HSE06 run on Fe3IrN (Pm-3m) finished: net magnetic moment = 1.97 μB per atom
PET-MAD-S 1.6 (machine-learned potential) run on Ag₂ZnGa₂S₅ (Cm) finished: bulk modulus = 64 GPa
SevenNet-l3i5 (machine-learned potential) run on ZrIrAl (P-62m) finished: volume = 17.6 Å³ per atom
PBEsol run on TiCo₂PdSi₄ (Pm) finished: volume = 12.9 Å³ per atom